First-principles data

* C2H8FN4O4P (Cc), -1% strain applied along the [001] axis: HSE06+D3 CBM effective mass 3.15 mₑ
* calcium zinc oxide (Ca4ZnO5) (I4): AM05 CBM effective mass 0.40 mₑ
* Hf2Zr2S5Se3 (Pm), +4.5% shear strain between [100] and [010]: GLLB-SC CBM effective mass 0.49 mₑ
* barium calcium bismuth bromide (BaCaBiBr) (R-3m): DFT-PBEsol CBM effective mass 0.64 mₑ
* AlAs3Ga4P2 (Imm2): DFT-r2SCAN CBM effective mass 0.18 mₑ
* C7H8N4Te (P2_1), -3% biaxial strain in (010), no Poisson relaxation: HSE06+D3 CBM effective mass 4.13 mₑ
* Hf2S5SeSn (P3m1), biaxial ε∥ = +1.5%, (0001) plane: r2SCAN+D3(BJ) CBM effective mass 0.56 mₑ
* C12H10Cl2HgN2O4 (P-1), biaxial ε∥ = -3%, (001) plane: HSE06+D3 CBM effective mass 4.45 mₑ